Task: estimate the HSE06-D3(BJ)//r2SCAN+rVV10 result for the ligand transfer O* + Hhfac → O-H* + hfac*, which hands hfac to a top Zn atom (originally bonded to 3 O) on clean w-ZnO(10-10) (1.34 nm² cell) (remark: not checked against measurements; a higher saddle may lie on the way; a lower path may exist; the saddle covers only a later part of the step; the saddle covers only part of the step; the saddle may be that of another motion).
Answer: reverse reaction barrier 0.14 eV

Q: What does ωB97M-V//r2SCAN+rVV10 give for the etch step (*O)3Si(OH) + HF(g) + NH3(g) → (*O)2SiF(OH) + *OH + NH3(g) (HF breaking the Si-O back bond, with NH3 as the proton's relay) on OH-covered amorphous SiO2 (4.1 nm⁻²) (at a site where one Si atom starts bonded to O at 1.60, O at 1.63, O at 1.64, O at 1.64 Å, 1.45 nm² cell) (remark: r2SCAN+rVV10 missed its lab check on barriers; a higher saddle may lie on the way; one patch of a glass that a learned potential made; one site of one small amorphous model; the saddle covers only a later part of the step; the saddle covers only part of the step; the surface is metastable, as it has a lower form)?
A: The activation energy of the reverse reaction, measured from the adsorbed products is 0.62 eV.

Q: What does RPBE//r2SCAN+rVV10 give for the etch step *NH + HBr(g) → Br (on 1 Si) + *NH-H (HBr splitting its H-Br bond; once the site has reacted with 1 HBr) on unpassivated β-Si3N4 (10-10) surface (1.32 nm² cell) (remark: not checked against measurements; a barrierless path may exist; other bonds change too)?
A: The Ea,rev is 3.48 eV.

Q: What does HSE give for a regular near-interface Si–Si bond in SiO2/Si0.5Ge0.5(001) (Si0.5Ge0.5 pseudomorphic to Si) (1.6 Å into the Si0.5Ge0.5 from interface 1, total charge 0, reaction: Si-Si + H2 → Si-H + H-Si) (remark: one path at one site in one model; not checked against measurements)?
A: The Ea,rev is 1.65 eV.

Task: estimate the r2SCAN+rVV10 result for a regular near-interface Si–Si bond in SiO2/Si0.75Ge0.25(001) (Si0.75Ge0.25 pseudomorphic to Si) (1.6 Å into the Si0.75Ge0.25 from interface 1, total charge 0, reaction: Si-Si + HF → Si-F + H-Si) (remark: one path at one site in one model; the products have a lower arrangement; not checked against measurements).
Answer: Ea,rev 1.62 eV and ΔE_rxn 0.31 eV

Task: estimate the rev-vdW-DF2//r2SCAN+rVV10 result for the etch step *GaCl + *N + HF(g) + HF(g) → *GaCl-F + *N-H + HF(g) (HF splitting its H-F bond over GaCl and N, with a second HF as the proton's relay) on GaN(0001), with three Cl for every four top Ga atoms (at a site where one N atom starts bonded to Ga at 1.93, Ga at 1.94, Ga at 1.95, Ga at 1.98 Å, 1.05 nm² cell) (remark: not checked against measurements; a higher saddle may lie on the way; other bonds change too; the polar slab has an unscreened field; the product isn't quite the equation's; the saddle covers only a later part of the step; the saddle covers only part of the step).
Answer: ETS − E_intermediate for the reverse step 0.72 eV

Task: estimate the HSE06-D3(BJ)//r2SCAN+rVV10 result for the reaction GeH4(g) → GeH3* + H* (dissociative adsorption) at two neighbouring rebonded atoms at a step's foot (bare Si and bare Si) on clean Si(001)-(2×1) surface with rebonded SB step edges (4.73 nm² cell) (remark: r2SCAN+rVV10 missed its lab check on barriers; a structure isn't fully relaxed; the steps were kept buckled, though a level form with spins is lower in some methods).
Answer: Ea,rev 2.25 eV

Task: estimate the HSE06-D3(BJ)//r2SCAN+rVV10 result for the reaction SiH3* → SiH2* + H* (decomposition of an adsorbed fragment; the group's H moves to a surface Si atom that is three or more bonds from its site, and its Si atom bonds to a surface Si atom that is bonded to its site) at the two atoms of one dimer (Si-SiH3 and Si-H) on otherwise bare Si(001)-(2×1) with one Ge atom immediately beneath the site (2.36 nm² cell) (remark: r2SCAN+rVV10 missed its lab check on barriers; a bare dimer is flat rather than buckled in some state; a spin crossing wasn't calculated; a structure isn't fully relaxed; its electronic state is in doubt; the product isn't quite the equation's).
Answer: reverse activation barrier with an intermediate as starting state 0.42 eV

Q: What does HSE give for near-interfacial V_O in an amorphous HfO2/InGaZnO4 bilayer, both layers amorphous (2.0 Å into the amorphous InGaZnO4 from interface 2, total charge +1, reaction: H in the O vacancy → the vacancy + H on a nearby anion) (remark: one path at one site in one model; not checked against measurements)?
A: The Ea,rev is 1.63 eV.

Q: What does r²SCAN give for a Ge dangling bond (backed by three Ge) near the interface of GeO2 on Ge(001) (0.9 Å into the Ge from interface 1, total charge 0, reaction: Ge• + H2 → Ge-H + H) (remark: one path at one site in one model; the end is hardly a minimum; not checked against measurements)?
A: The Ea,rev is 0.01 eV and the ΔE_rxn is 1.47 eV.

Task: estimate the HISS result for near-interfacial V_O in an amorphous SiO2/InGaZnO4 bilayer, both layers amorphous (3.3 Å into the amorphous InGaZnO4 from interface 1, total charge +1, reaction: H in the O vacancy → the vacancy + H on a nearby anion) (remark: one path at one site in one model; not checked against measurements).
Answer: Ea,rev 1.52 eV

Q: What does HSE give for V_N near the Si2N2O/Si(001) interface (1.4 Å into the amorphous Si2N2O from interface 1, total charge +2, reaction: H in the N vacancy → the vacancy + H on a nearby anion) (remark: one path at one site in one model; the products have a lower arrangement; not checked against measurements)?
A: The Ea,rev is 0.73 eV and the ΔE_rxn is 0.78 eV.

Task: estimate the r2SCAN+rVV10 result for the reaction O-H* + HfCp(NMe2)3 → O-Hf(C5H5)(NMe2)2* + HNMe2 (first ligand exchange) on hydroxylated m-HfO2(-111) (2.3 terminal OH nm⁻², 2.3 bridging OH nm⁻²) (1.31 nm² cell) (remark: this method missed its lab check on barriers; a barrierless path may exist; a higher saddle may lie on the way; a lower path may exist; other bonds change too).
Answer: reverse reaction barrier relative to the adsorbed product state 1.09 eV

Q: What does LC-ωPBE give for a near-interface Si dangling bond with two O and one Si back-bonds at SiO2 on Si(001) (model 2) (0.9 Å into the amorphous SiO2 from interface 1, total charge 0, reaction: Si• + H2O → Si-OH + H) (remark: one path at one site in one model; the bonds that change differ from those named; not checked against measurements)?
A: The Ea,rev is 0.99 eV.

Task: estimate the RPBE//r2SCAN+rVV10 result for the reaction WF6 → WF5* + F* (dissociative adsorption) on Mo(110)-(2×1)-O surface (0.5 ML, threefold hollow sites) (1.12 nm² cell) (remark: r2SCAN+rVV10 missed its lab check on barriers; a structure isn't fully relaxed; other bonds change too).
Answer: Ea,rev 0.57 eV

Q: What does HISS give for an As dangling bond, one As, one Ga and one In backbond, near the Al2O3/In0.5Ga0.5As(001) interface with As-terminated In0.5Ga0.5As (1.3 Å into the In0.5Ga0.5As from interface 1, the upper As-terminated (001) face of In0.5Ga0.5As against Al2O3, total charge 0, reaction: As-H + HF → As-F + H2) (remark: one path at one site in one model; an end point may not be fully relaxed; more than one step, with one saddle converged; not checked against measurements)?
A: The Ea,rev is 1.28 eV.

Task: estimate the HSE result for V_O near the Al2O3/Al0.25Ga0.75N(0001) interface (0.8 Å into the amorphous Al2O3 from interface 1, the Ga face, (0001), of Al0.25Ga0.75N against Al2O3, total charge 0, reaction: the O vacancy + H2 → 2 H on its cations) (remark: one path at one site in one model; an end point may not be fully relaxed; more than one step, with one saddle converged; the path dips below its end; the products have a lower arrangement; not checked against measurements).
Answer: Ea,rev 0.98 eV

Task: estimate the HISS result for a Ga dangling bond (backed by two As and one O) near the interface of Al2O3 on Ga-terminated GaAs(001) (0.8 Å into the GaAs from interface 1, the upper cation-terminated (001) face of GaAs against Al2O3, total charge 0, reaction: Ga-H + H′2 → Ga-H′ + HH′) (remark: one path at one site in one model; a doubtful saddle; no saddle lies above both ends; not checked against measurements).
Answer: Ea,rev 1.03 eV

Task: estimate the HISS result for Si DB with Si_2O backbonding near the interface of HfO2/SiO2/Si(001) (0.5 Å into the Si from interface 4, the lower (001) face of Si against SiO2, total charge 0, reaction: Si-H + H2S → Si-SH + H2) (remark: one path at one site in one model; the products have a lower arrangement; not checked against measurements).
Answer: Ea,rev 1.18 eV and ΔE_rxn 0.61 eV

Q: What does r2SCAN+rVV10 give for the etch step *Al + *OH + HCl(g) + H2O(g) → *Al-Cl + H2O(g) + H2O(g) (HCl turning OH into H2O, with H2O as the proton's relay) on OH-covered amorphous Al2O3 (7.2 nm⁻²) (1.11 nm² cell) (remark: not checked against measurements; a barrierless path may exist; a higher saddle may lie on the way; one patch of a glass that a learned potential made; other bonds change too; the saddle covers only a later part of the step; the saddle covers only part of the step; the saddle may be that of another motion; the surface is metastable, as it has a lower form)?
A: The activation energy of the reverse reaction, measured from the adsorbed products is 0.26 eV.

Task: estimate the HSE result for a Ge dangling bond (backed by three Ge) near the interface of Al2O3 on Ge(001) (0.7 Å into the Ge from interface 1, the upper (001) face of Ge against Al2O3, total charge +1, reaction: Ge-H + H on an anion → bare Ge + H2) (remark: one path at one site in one model; the atom ends bonded to another, not bare; an end point may not be fully relaxed; not checked against measurements).
Answer: Ea,rev 1.39 eV

Q: What does r²SCAN give for near-interfacial V_O in an amorphous HfO2/Al2O3 bilayer, both layers amorphous (5.5 Å into the amorphous HfO2 from interface 1, total charge +2, reaction: H in the O vacancy + H on a nearby anion → the vacancy + H2) (remark: one path at one site in one model; not checked against measurements)?
A: The Ea,rev is 0.23 eV.

Task: estimate the r²SCAN result for near-interfacial V_O in an amorphous Al2O3/InGa3Zn2O8 bilayer, both layers amorphous (2.3 Å into the amorphous InGa3Zn2O8 from interface 2, total charge +2, reaction: H in the O vacancy + H on a nearby anion → the vacancy + H2) (remark: one path at one site in one model; the H2 is bound to the site; the end is hardly a minimum; more than one step, with one saddle converged; not checked against measurements).
Answer: Ea,rev 0.00 eV

Q: What does RPBE give for a regular In-O bond near the interface of amorphous Al2O3 on amorphous InGaZnO4 (2.0 Å into the amorphous InGaZnO4 from interface 1, total charge 0, reaction: In-O + NH3 → In-NH2 + H-O) (remark: one path at one site in one model; the bonds that change differ from those named; an end point may not be fully relaxed; more than one step, with one saddle converged; the path dips below its end; not checked against measurements)?
A: The Ea,rev is 0.61 eV.

Task: estimate the HISS result for host O atom near the interface of a-HfO2 on a-InGa3Zn2O8 (0.9 Å into the amorphous HfO2 from interface 2, total charge +1, reaction: O-H → H on another O, sought towards the channel's middle) (remark: one path at one site in one model; not checked against measurements).
Answer: Ea,rev 0.79 eV

Task: estimate the HSE06-D3(BJ)//r2SCAN+rVV10 result for the reaction GeH4(g) → GeH3* + H* (dissociative adsorption) at the two atoms of one dimer (bare Ge and bare Ge) on otherwise Cl-saturated Ge(001)(2×1) (2.56 nm² cell) (remark: r2SCAN+rVV10 missed its lab check on barriers; other bonds change too; the product isn't quite the equation's).
Answer: Ea,rev 0.54 eV

Task: estimate the HSE06-D3(BJ)//r2SCAN+rVV10 result for the etch step *In + *PH2 + HF(g) → *In-F + PH3(g) (HF turning PH2 into PH3; once the site has reacted with 1 HF) on InP(100)-(2×2), ending in P dimers with one H each (1.39 nm² cell) (remark: not checked against measurements; a spin crossing wasn't calculated; the product is barely a minimum).
Answer: activation energy of the reverse reaction, measured from the adsorbed products -0.01 eV

Q: What does RPBE//r2SCAN+rVV10 give for the etch step *IrF + *F → IrF2(g) (the Ir is an adatom, and takes F from the terrace) on Ir(111) with 3.9 F/nm² on the terrace (1.02 nm² cell) (remark: not checked against measurements; a higher saddle may lie on the way; a structure isn't fully relaxed; the product is barely a minimum)?
A: The activation energy of the reverse reaction, measured from the adsorbed products is -0.02 eV.

Q: What does HSE give for a missing O atom near the interface of noncrystalline Al2O3 with the β-Ga2O3(-201) surface (1.1 Å into the β-Ga2O3 from interface 1, total charge +2, reaction: H in the O vacancy + H on a nearby anion → the vacancy + H2) (remark: one path at one site in one model; not checked against measurements)?
A: The Ea,rev is 0.22 eV.

Q: What does HISS give for a Si dangling bond (three O back bonds) near the interface of SiO2 with the polar faces of 4H-SiC (4.6 Å into the amorphous SiO2 from interface 1, the Si face, (0001), of 4H-SiC against SiO2, total charge 0, reaction: Si-H + NH3 → Si-NH2 + H2) (remark: one path at one site in one model; an end point may not be fully relaxed; more than one step, with one saddle converged; not checked against measurements)?
A: The Ea,rev is 2.56 eV.

Q: What does HISS give for an N dangling bond bonded to three Ga, close to the interface of Si3N4 on polar GaN faces (0.8 Å into the GaN from interface 2, the N face, (000-1), of GaN against Si3N4, total charge 0, reaction: N-H + H′2 → N-H′ + HH′) (remark: one path at one site in one model; an end point may not be fully relaxed; more than one step, with one saddle converged; not checked against measurements)?
A: The Ea,rev is 1.06 eV.